Crystal	Symmetry	System	Functional	Remark	Result
strontium scandate	Cmcm, no. 63	-	DSH	-	calculated maximum bandgap in the neighbourhood of the Fermi energy 5.911 eV; calculated energy separation between the highest filled and lowest empty states 5.911 eV
BiSb2Te4	R-3m, no. 166	V_Bi[0] defect, 28-atom cell, from the pure elements	r²SCAN+D3(BJ)	doubtful	formation energy -0.69 eV
Rb3NbS2Te2	Fmm2	-	GGA-PBEsol	-	CBM effective mass 1.00 m₀
La4PtSeS2	P2/m	neutral S vacancy (site 1 of 2), 32-atom cell, from the pure elements	MACE-MPA-0 (machine-learned potential)	-	formation energy 4.76 eV
Cu5Au2Pd4(100)	C2/m, no. 12	6.4 Å film	r²SCAN+SOC	doubtful	N(E) within ~0.2 eV of EF 0.453 states/eV per atom
Ni2CuAl4	C2/m	Pd substituting for Ni (site 2 of 2), 12.5% Pd	GGA-PBEsol	-	N(E) within ~0.4 eV of EF 0.305 states/eV per atom
ZnHf4C2Sb	P-6m2, no. 187	V_Hf[0] defect (site 2 of 2), 32-atom cell	SG4	-	N(E) within ~0.4 eV of EF 0.465 states/eV per atom
Zr2O2TeS	Cm	-	rev-vdW-DF2	-	mixing energy relative to ZrOTe and ZrOS in the P63mc structure 43.58 meV/atom
AlInCu2Te4	I-42m, no. 121	-	r²SCAN	-	calculated band gap 0.63 eV
SrCl4(100)	P-1, no. 2	5.1 Å film	PBEsol+D3(BJ)	-	calculated lowest direct band-gap energy E_dir 2.624 eV
Cu3O2F2(010)	P21/c, no. 14	12.0 Å film	GGA-PBEsol	doubtful	work function Φ 5.65 eV
Sr15Ba	P4/mmm, no. 123	-	SOGGA11	-	N(E) within ~0.4 eV of EF 1.341 states/eV per atom
Rh2MgSi(110)	Fm-3m, no. 225	6.3 Å film	HSE	doubtful: it includes the strain energy of another functional's geometry	specific surface energy 1.56 J/m²
TaZrHfSe6	P3m1, no. 156	Nb_Ta defect, 1 in 4	MACE-MPA-0 (machine-learned potential)	doubtful: it includes the strain energy of another functional's geometry	substitution energy -0.12 eV
PbCs2Cl2At2(100)	I4/mmm, no. 139	8.5 Å film	HSEsol	-	IP 5.53 eV
Mn2InBiO6	R3, no. 146	Co_Mn defect (site 1 of 2), 1 in 8	r²SCAN	doubtful: the run may have ended in a false, metastable or unconverged electronic or spin state	cell parameter a 5.390 Å; cell length c 13.78 Å; average bond length at the dopant site (6 nearest neighbors) 1.966 Å; relative variation of the volume per atom -1.616 %
Sc2AsS	R-3m, no. 166	-	HLE17	-	calculated band gap 0.00 eV
Al8Mn4ScHf	P4/mmm, no. 123	-	MS1	-	N(E) within ~0.4 eV of EF 0.521 states/eV per atom; spin polarisation in the vicinity of the Fermi level -11.14 %; maximum atom-resolved spin moment 2.559 Bohr magnetons
antifluorite dilithium oxide(311)	-	9.7 Å film	HISS	-	IP 5.62 eV
GeSi5(001)	P2/c, no. 13	4.1 Å film, hydrogen-capped	HSE	-	IP 6.17 eV
Pt3Pd4Au	C2/m	neutral Pd vacancy (next to 3 Au, 4 Pd and 5 Pt), 32-atom cell	r²SCAN+SOC	-	N(E) within ~0.4 eV of EF 1.292 states/eV per atom
CoNiInSb	P21	(100) surface, 9.7 Å film	r²SCAN	-	average nearest-neighbor distance ⟨dNN⟩ 2.516 Å; distance between the top and bottom atomic planes of the slab 9.250 Å; shortest interatomic distance 2.431 Å
Zn3RhCa3	P-1, no. 2	Cu_Zn defect (3-fold site), 1 in 12	rev-vdW-DF2	-	N(E) within ~0.4 eV of EF 0.604 states/eV per atom
Ca3NTe	Pm-3m	neutral Ca vacancy, 40-atom cell	r²SCAN	-	avg. 1NN radial relaxation around the defect (+ outward, − inward) 0.135 Å; largest atomic shift in the host crystal 0.185 Å